| Crystal | Space group | Method | E_f [eV/atom] |
|---|---|---|---|
| LaCr7O12 | Im-3 | r²SCAN | -2.45 |
| Y5CN4 | I4/mmm | r²SCAN | -1.56 |
| SrZnSbI | P-3m1 | r²SCAN | -1.10 |
| ZrTl3 | I4/mmm | r²SCAN+rVV10 | 0.00 |